When Sr2PdCu3Sn4 (space group No. 115) is calculated with r2SCAN, the Pd 4d orbital occupancy per atom is 9.4, the E_F-referenced center of mass of the occupied Pd 4d partial DOS is -3.25 eV, the Cu 3d orbital occupancy per atom is 9.8, the E_F-referenced center of mass of the occupied Cu 3d partial DOS is -3.19 eV, the Sn 5s orbital occupancy per atom is 1.6 and the E_F-referenced center of mass of the occupied Sn 5s partial DOS is -7.40 eV.
When Zr3Cu2Zn9 (space group No. 71) is calculated with r2SCAN, the Zr 4d orbital occupancy per atom is 3.7, the E_F-referenced center of mass of the occupied Zr 4d partial DOS is -1.86 eV, the Cu 3d orbital occupancy per atom is 9.8, the E_F-referenced center of mass of the occupied Cu 3d partial DOS is -3.28 eV, the Zn 3d orbital occupancy per atom is 9.9 and the E_F-referenced center of mass of the occupied Zn 3d partial DOS is -7.47 eV.
We ran r2SCAN on Ti5Zn2In (space group No. 139) and found that its In 5p orbital occupancy per atom is 2.8 and its E_F-referenced center of mass of the occupied In 5p partial DOS is -2.51 eV.
We ran r2SCAN+rVV10 on CsBiHgCl6 (space group No. 149) and found that its Cs 5p orbital occupancy per atom is 6.0, its centroid of the occupied Cs 5p PDOS (E_VBM = 0) is -6.09 eV, its Bi 6s orbital occupancy per atom is 2.0, its centroid of the occupied Bi 6s PDOS (E_VBM = 0) is -8.59 eV, its Bi 6p orbital occupancy per atom is 1.8 and its Hg 5d orbital occupancy per atom is 10.